Calculated properties

With RPBE//r²SCAN+rVV10, we obtain for the etch step *Nb + *Cl → NbCl(g) (the Nb is an adatom, and takes Cl from the terrace) on Nb(110) with 0.8×10¹⁴ Cl/cm² on its terrace (surface unit cell of 1.23 nm²) (remark: not checked against measurements; the open-shell product is less sure) a reaction energy (to the separated products) of 4.82 eV.
With r²SCAN+rVV10, we obtain for the reaction O-H* + Hf(OiPr)4 → O-Hf(OiPr)3* + iPrOH (Hf(OiPr)4 = tetraisopropoxohafnium) at a full inhibitor layer of bis(dimethylamino)dimethylsilane (bound by SiMe2(NMe2)2 + H* → SiC4H12N* + C2H7N; 2.1 per nm²) on a-SiO$_2$ (4.1 OH/nm²) (1.45 nm² surface unit cell) (remark: not checked against measurements; one patch of a glass that a learned potential made; the separated products may be too high; the slab has a lower form) a reaction energy (from the separated reactants to the separated products) of -0.27 eV.
With optB88-vdW//rev-vdW-DF2, we obtain for surface decomposition of CNH* to CN* + H* on the Al termination of θ-CuAl$_2$(001) (remark: not checked against measurements; the surface itself rearranges) a reaction energy (each species adsorbed separately) of 0.02 eV.
With optB88-vdW//rev-vdW-DF2, we obtain for the surface reaction cyclo[C(CH$_2$CH$_3$)CCHCHCH](ads) → cyclo[C(CHCH$_3$)CCHCHCH](ads) + H(ads) on Ru(10$\bar{1}$5) (remark: not checked against measurements) a reaction energy (each species adsorbed separately) of -0.29 eV.
With r²SCAN+rVV10, we obtain for the reaction Si(nPr)(OMe)3 → SiC5H13O2* + CH2O* + H* (in which further bonds part too; Si(nPr)(OMe)3 = trimethoxy(propyl)silane) on bare Mo(110) (1.12 nm² cell) (remark: not checked against measurements; other bonds change too) a reaction energy (from the separated reactants to the adsorbed products, with the surface annealed) of -3.41 eV.
With RPBE//rev-vdW-DF2, we obtain for the reaction Ti(CH3CH(CH3)O)2(NH3)* → Ti(CH3CH(CH3)O)2* + NH3* on N/Ti-terminated TiN(100) (remark: this method puts whole depositions too far uphill) a reaction energy (each species adsorbed separately) of 0.07 eV.
With ωB97M-V//r²SCAN+rVV10, we obtain for the reaction SiCl3CH3(g) → SiCl2CH3* + Cl* (dissociative adsorption) at two neighbouring top atoms (bare Si and bare Si) on otherwise H-covered 4H-SiC(0001) (0.98 nm² cell) (remark: not checked against measurements; its electronic state is in doubt) a reaction energy (from the separated reactants to the product) of -3.14 eV.
Calculations on the elementary step *CH$_2$CH → *CH$_2$C + *H over Sc/Si-terminated ScSi(010) (lattice parameters ordered c < a < b) with RPBE//rev-vdW-DF2 (remark: not checked against measurements) yield a reaction energy (each species adsorbed separately) of 0.31 eV.
Calculations on the etch step (*Si)SiF3 + F(g) → *Si• + SiF4(g) (F• breaking the last Si-Si back bond; once the site has reacted with 2 F2) on F-terminated Si(110) with one F per top-layer Si atom (surface unit cell of 1.25 nm²) with HSE06-D3(BJ)//r²SCAN+rVV10 (remark: not checked against measurements) yield a reaction energy (from the separated reactants to the separated products) of -5.27 eV, a reaction energy (from the separated reactants to the adsorbed products, before desorption) of -5.53 eV and a desorption energy of the gaseous product of 0.26 eV.
Calculations on the reaction CHCHC* → CHC* + CH* on Si/Ti-terminated C54-TiSi2(131) (axes a < b < c) with optB88-vdW//rev-vdW-DF2 (remark: not checked against measurements) yield a reaction energy (each species adsorbed separately) of 0.17 eV.
Calculations on the reaction CH3NH* → CH3N* + H* on Al-terminated Al3Ta(110) with RPBE//rev-vdW-DF2 (remark: not checked against measurements) yield a reaction energy (each species adsorbed separately) of 0.59 eV.
With rev-vdW-DF2, we obtain for the reaction HMe-amd* → Me-amd* + H* on Al/Rh-terminated RhAl(110) (HMe-amd: N,N'-dimethylacetamidine, Me-amd: N,N'-dimethylacetamidinate) (remark: not checked against measurements) a reaction energy (each species adsorbed separately) of -0.49 eV.